formula	system	theory	remark	¹¹B isotropic HFCC [MHz]	A_dip(¹¹B) (A∥ = A_iso + 2A_dip) [MHz]
h-BN	pair made of a B-on-N antisite and a B-on-N antisite (BN–BN), at the measured lattice, charge +1, spin 1/2, about Cs symmetry, nucleus: B with 2 N at 1.44 to 1.45 Å and 1 B at 1.79 Å, 1.79 Å from the atom with the most spin, mean of 2 alike	r²SCAN on HSE06 geometries	in a test radical the isotropic part was over 25% off the all-electron value	-8.75	0.61